the loss of H⁺ from [Si(C<sub>4</sub>H<sub>4</sub>O<sub>6</sub>)(OH)<sub>3</sub>]⁻ to give [Si(C<sub>4</sub>H<sub>3</sub>O<sub>6</sub>)(OH)<sub>3</sub>]²⁻ in aqueous solution (ligand, in any protonation state: L-tartrate) was studied in r2SCAN-D4/SMD//B3LYP-D4 with no outer waters and a literature proton hydration energy (remark: the same calculation in ωB97M-V/SMD missed its lab check; the method's mean absolute error on like measurements is 4.0 log units), where its −log₁₀ K<sub>a</sub> (T = 25 °C) equals 4.1.
Within r2SCAN-D4/SMD//B3LYP-D4 with 12 explicit outer waters, the aqueous equilibrium [WO(OH)(H2O)4]²⁺ ⇌ [WO(OH)2(H2O)3]⁺ + H⁺ (remark: the same calculation in ωB97M-V/SMD missed its lab check; the method's mean absolute error on like measurements is 2.6 log units) is found to have a −log₁₀ K<sub>a</sub> (T = 25 °C) of -0.9.
aqueous dissociation ([CeF(H2O)7]^2+ = [CeF(OH)(H2O)5]^+ + H2O + H^+) was studied in ωB97M-V/C-PCM//B3LYP-D4 with no outer waters and a literature proton hydration energy (remark: the same calculation in ωB97M-V/SMD missed its lab check), where its −log₁₀ K<sub>a</sub> (T = 25 °C) equals 8.9.
the aqueous-phase deprotonation step [Ge(HO<sub>2</sub>)(OH)<sub>3</sub>(H<sub>2</sub>O)] → [Ge(HO<sub>2</sub>)(OH)<sub>4</sub>]⁻ + H⁺ (ligand, in any protonation state: peroxide) was studied in ωB97M-V/SMD//B3LYP-D4 with 12 explicit outer waters (remark: this method missed its lab check; the method's mean absolute error on like measurements is 1.6 log units), where its −log₁₀ K<sub>a</sub> (T = 25 °C) equals 4.7 and its standard reaction free energy ΔG° at 25 °C equals 27.0 kJ mol⁻¹.
the loss of H⁺ and 2 H2O from [CeF3(H2O)3] to form [CeF3(OH)]⁻ in water was studied in r2SCAN-D4/SMD//B3LYP-D4 with no outer waters and a literature proton hydration energy (remark: the same calculation in ωB97M-V/SMD missed its lab check; the method's mean absolute error on like measurements is 4.0 log units; Ce's f orbital was held fixed, which can move it by several kJ/mol), where its −log₁₀ K<sub>a</sub> (T = 25 °C) equals 14.5.
the aqueous equilibrium [Al(C2HO4)(H2O)4]²⁺ ⇌ [Al(C2O4)(H2O)4]⁺ + H⁺ (ligand, in any protonation state: oxalate) was studied in DLPNO-CCSD(T)/CBS//B3LYP-D4 plus ωB97M-V/SMD solvation with no outer waters and a literature proton hydration energy (remark: the same calculation in ωB97M-V/SMD missed its lab check; the method's mean absolute error on like measurements is 4.4 log units), where its −log₁₀ K<sub>a</sub> (T = 25 °C) equals -8.0.
Within ωB97M-V/C-PCM//B3LYP-D4 with no outer waters and a literature proton hydration energy, the aqueous equilibrium C2H9N2⁺ ⇌ C2H8N2 + H⁺ (ligand, in any protonation state: ethylenediamine) (remark: the same calculation in ωB97M-V/SMD missed its lab check) is found to have a −log₁₀ K<sub>a</sub> (T = 25 °C) of 8.1.
[Cu(C<sub>2</sub>H<sub>7</sub>NO)(H<sub>2</sub>O)<sub>2</sub>]⁺ = [Cu(C<sub>2</sub>H<sub>7</sub>NO)(OH)] + H<sub>2</sub>O + H⁺ (aqueous) (ligand, in any protonation state: ethanolamine) was studied in DLPNO-CCSD(T)/CBS//B3LYP-D4 plus ωB97M-V/SMD solvation with no outer waters and a literature proton hydration energy (remark: the same calculation in ωB97M-V/SMD missed its lab check; the method's mean absolute error on like measurements is 4.4 log units), where its −log₁₀ K<sub>a</sub> (T = 25 °C) equals 4.7.
the reaction [Ni(C<sub>2</sub>H<sub>3</sub>O<sub>2</sub>)(H<sub>2</sub>O)<sub>5</sub>]⁺(aq) ⇌ [Ni(C<sub>2</sub>H<sub>3</sub>O<sub>2</sub>)(OH)(H<sub>2</sub>O)<sub>4</sub>](aq) + H⁺(aq) (ligand, in any protonation state: acetate) was studied in r2SCAN-D4/SMD//B3LYP-D4 with 12 explicit outer waters (remark: the same calculation in ωB97M-V/SMD missed its lab check; the method's mean absolute error on like measurements is 2.6 log units), where its −log₁₀ K<sub>a</sub> (T = 25 °C) equals 5.6.
Within ωB97M-V/C-PCM//B3LYP-D4 with no outer waters and a literature proton hydration energy, the aqueous equilibrium [WO2Cl2(OH)(H2O)]⁻ ⇌ [WO2Cl2(OH)2]²⁻ + H⁺ (remark: the same calculation in ωB97M-V/SMD missed its lab check) is found to have a −log₁₀ K<sub>a</sub> (T = 25 °C) of 1.8.
the aqueous-phase deprotonation step [VOF<sub>3</sub>(H<sub>2</sub>O)<sub>2</sub>] → [VOF<sub>3</sub>(OH)(H<sub>2</sub>O)]⁻ + H⁺ was studied in DLPNO-CCSD(T)/CBS//B3LYP-D4 plus ωB97M-V/SMD solvation with no outer waters and a literature proton hydration energy (remark: the same calculation in ωB97M-V/SMD missed its lab check; the method's mean absolute error on like measurements is 4.4 log units), where its −log₁₀ K<sub>a</sub> (T = 25 °C) equals 1.8.
Within ωB97M-V/C-PCM//B3LYP-D4 with no outer waters and a literature proton hydration energy, C<sub>10</sub>H<sub>15</sub>N<sub>2</sub>O<sub>8</sub>⁻ = C<sub>10</sub>H<sub>14</sub>N<sub>2</sub>O<sub>8</sub>²⁻ + H⁺ in water (ligand, in any protonation state: ethylenediaminetetraacetate) (remark: the same calculation in ωB97M-V/SMD missed its lab check) is found to have a −log₁₀ K<sub>a</sub> (T = 25 °C) of 3.8.